r²SCAN+rVV10//rev-vdW-DF2 gives C6H6* dissociation to cyclo[CCHCHCHCHCH]* and H* over Pt(111) (remark: not checked against measurements) a ΔE of reaction with adsorbates at infinite separation of 0.77 eV.
LAK on r²SCAN geometries predicts that cubic BN (F-43m) with Se on 1.56% of the N sites (1.3×10²¹ cm⁻³) (periodic array of neutral dopants, at the undoped r2SCAN lattice, no spin-orbit coupling) (remark: not checked against measurements) has a free-electron-to-donor ratio n/N_D of 1.
ωB97X-D3(BJ) predicts that MoBr4 + N2O → MoOBr4 + N2 (O transfer, gas phase) has a Hirshfeld atomic charge on molybdenum in reactant 1 of 0.49 e, a reacting N-O bond distance in reactant 2 of 1.18 angstrom, a BO_Mayer(N–O) of the reacting bond in reactant 2 of 1.74 and a second reactant's Hirshfeld charge on the reaction-site nitrogen atom of 0.22 e.
r²SCAN on HSE06 geometries predicts that La on Zr's site next to La on Zr's site in ZrSiO4 in I41/amd (charge +2, spin 2, about C2 symmetry, nucleus: O with 1 Si at 1.60 Å, 1 Zr at 2.15 Å and 1 La at 2.46 Å, 2.4 Å from the atom with the most spin, mean of 2 alike) (remark: the defect's images may have set the spin's place) has a ¹⁷O nuclear quadrupole coupling e²Qq/h of 3.58 MHz and a net spin within the atom's Voronoi cell of 0.122 electrons.
HISS predicts that a C vacancy near the Al2O3/4H-SiC(0001) interface (1.4 Å into the 4H-SiC from interface 1, the Si face, (0001), of 4H-SiC against Al2O3, at a site bonded to 4 Si, Fermi level at the VBM of 4H-SiC, against graphite) (remark: one site in one model; the defect moves or rebonds away from this site; not checked against measurements) has a defect formation energy E_f for q = +2 of 0.07 eV and a defect formation energy E_f for q = +1 of 2.56 eV.
r²SCAN+rVV10 gives a freestanding (110)-oriented tetragonal ZrO2 (P42/nmc) thin film with a thickness of 6 cation layers (indices for (a, b, c) = (3.6, 3.6, 5.2) Å, 1 HCl(ads) per 26 Å² on each side) (remark: not checked against measurements; it may have no barrier to the lower form; sensitive to the arrangement of H; only metastable) a cation Bader charge averaged over cation layer 1 (layer 1 at the face with the higher vacuum level) of 2.62 e, a cation Bader charge averaged over cation layer 2 (layer 1 at the face with the higher vacuum level) of 2.68 e, a cation Bader charge averaged over cation layer 3 (layer 1 at the face with the higher vacuum level) of 2.68 e, a cation Bader charge averaged over cation layer 4 (layer 1 at the face with the higher vacuum level) of 2.69 e, a cation Bader charge averaged over cation layer 5 (layer 1 at the face with the higher vacuum level) of 2.67 e and a cation Bader charge averaged over cation layer 6 (layer 1 at the face with the higher vacuum level) of 2.62 e.
r²SCAN on r²SCAN+rVV10 geometries predicts that one NO molecule in Si36O75H6 model of amorphous SiO2 with a 1:6 OH-to-Si ratio (most favorable site in one cell, center to nearest glass atom 3 Å before insertion, shortest contact after insertion 3.00 Å for N–O) (remark: not checked against measurements; the glass is a bond-switching model; the search can miss sites where the gas takes an electron or reacts) has an incorporation energy E_inc (free-gas reference, negative means bound) of -0.12 eV.
r²SCAN with half a core hole gives an O atom (neighbours Ga at 1.97 Å (which has 5 O), In at 2.17 Å (6 O), Ga at 2.18 Å (5 O), In at 2.19 Å (7 O)) in amorphous In-Ga mixed oxide with a molar In-to-Ga ratio of 2:1 (no defects, quench #5, broadening = 1 eV, energy calibrated to expt. ZnO peak) (remark: not checked against measurements; a learned potential made the glass) a X-ray absorption cross-section σ at O K-edge peak 1 of 4 of 1.15 Mb, a σ_abs at O K-edge peak 2 of 4 of 0.79 Mb, a maximum cross-section of the 3rd of 4 peaks in the O K-edge absorption spectrum of 0.83 Mb and an O K-edge absorption cross section at the 4th of 4 peaks of 0.79 Mb.